Calculated properties

Task: estimate the r²SCAN result for the (001) surface of Ag2CO3 (P21/m) (9.8 Å film).
Answer: conduction band minimum below the vacuum level 4.99 eV

Q: What does PBE give for an ordered InTe0.5S0.5(100) slab (#31) (4.3 Å film)?
A: The conduction band minimum below the vacuum level is 4.36 eV.

Task: estimate the PBE result for a (110)-oriented surface of stishovite (SiO2) (9.0 Å film).
Answer: conduction band minimum below the vacuum level 4.18 eV
In the lab, SiO2 (phase not stated) shows an electron affinity of 0.9 eV.

Task: estimate the PBE0@PBE result for a two-dimensional crystal of GeSn2S3Se3 (#8) (2 layers) (remark: doubtful).
Answer: conduction band minimum below the vacuum level 4.79 eV